Computed values

| formula | space group | case | theory | remark | result |
|---|---|---|---|---|---|
| BaSn2O3 | C2/c | - | AM05 | - | mean electronic dielectric constant ε∞ 5.881; long-wavelength refractive index n∞ averaged over polarisation directions 2.425 |
| Ga3AlP2As2 | R3m | +3% biaxial strain in the (11-20) plane | r²SCAN | doubtful | mean electronic dielectric constant ε∞ 10.07; long-wavelength refractive index n∞ averaged over polarisation directions 3.174 |
| Si2Se3S | C2 | - | GGA-PBEsol | - | mean electronic dielectric constant ε∞ 6.491; Tr(κL)/3 at 300 K 5.125 W/(m K); orientation-averaged phonon thermal conductivity at 300 K for isotopically pure material 5.303 W/(m K); long-wavelength refractive index n∞ averaged over polarisation directions 2.548 |
| K3ClBr2 | P-3m1 | at 1.5 GPa | LDA | - | mean electronic dielectric constant ε∞ 2.643; long-wavelength refractive index n∞ averaged over polarisation directions 1.626; ne − no -0.003 |
| KGaSe2 | I-42d | - | GGA-PBEsol | - | mean electronic dielectric constant ε∞ 5.561; long-wavelength refractive index n∞ averaged over polarisation directions 2.358; ne − no -0.079 |
| Li2CaSi | F-43m | - | GGA-PBEsol | doubtful | mean electronic dielectric constant ε∞ 15.02; long-wavelength refractive index n∞ averaged over polarisation directions 3.875 |
| Ba4RhAsCl2 | P2/m | - | GGA-PBEsol | doubtful | mean electronic dielectric constant ε∞ 7.268; long-wavelength refractive index n∞ averaged over polarisation directions 2.696 |
| LaYCu2Se4 | P-3m1 | - | GGA-PBEsol | - | mean electronic dielectric constant ε∞ 6.206; long-wavelength refractive index n∞ averaged over polarisation directions 2.491 |
| Sr3Ti2HfO9 | P-3m1 | - | GGA-PBEsol | - | mean electronic dielectric constant ε∞ 5.567; long-wavelength refractive index n∞ averaged over polarisation directions 2.360; ne − no -0.005 |
| Ba2PoTe | P4/mmm | - | r²SCAN | - | mean electronic dielectric constant ε∞ 5.643; long-wavelength refractive index n∞ averaged over polarisation directions 2.376 |
| KRb3Ge2As4 | Cm | - | GGA-PBEsol | doubtful | mean electronic dielectric constant ε∞ 7.027; long-wavelength refractive index n∞ averaged over polarisation directions 2.651 |
| Sc2InYN4 | Cmmm | - | GGA-PBEsol | doubtful | mean electronic dielectric constant ε∞ 10.35; long-wavelength refractive index n∞ averaged over polarisation directions 3.218 |